First-principles data

crystal	space group	case	method	remark	result
Sn6H18F2N2Pd	C2/m, monoclinic	-	HSE06 hybrid DFT	-	calculated band gap 3.57 eV
Au2CuBi	P4/mmm, tetragonal	-	HSE06 hybrid DFT	doubtful: it includes the strain energy of another functional's geometry	formation enthalpy 0.04 eV atom⁻¹
C14H4S12	P-1	-	GW (G0W0@r2SCAN)	-	calculated smallest valence-to-conduction band gap at the same k-point 2.740 eV
C6H6BIO2	P-1, triclinic	P = 1 GPa	MS-B86bl	-	calculated smallest valence-to-conduction band gap at the same k-point 3.537 eV
calcite-type InBO3	R-3c	+2% uniaxial strain along [1-100], other dimensions held	HSE06@PBE	-	calculated smallest valence-to-conduction band gap at the same k-point 4.854 eV
HfV2N3	P21/m	on the lattice of HfTi2N3	GGA-PBEsol	-	DOS within ~0.4 eV of E_F 0.561 states/eV per atom; G_VRH 95.10 GPa; VRH Young's modulus 249.4 GPa; Poisson's ratio from the Hill-averaged bulk and shear moduli 0.311; longitudinal wave velocity of the polycrystalline aggregate 6.255 km/s; polycrystalline transverse sound velocity 3.274 km/s
K2MnBr4	I4/mmm	on the lattice of Rb2MnBr4	r2SCAN meta-GGA	-	elastic modulus C44 6.15 GPa; highest spin moment of any atom 4.630 μB; Poisson's ratio from the Hill-averaged bulk and shear moduli 0.263; longitudinal wave velocity of the polycrystalline aggregate 2.832 km/s; polycrystalline transverse sound velocity 1.606 km/s; Debye temperature from elastic constants 163.0 K
PtHgF6	R-3, rhombohedral	-	GGA-PBEsol	-	atomic volume 14.2 Å³/atom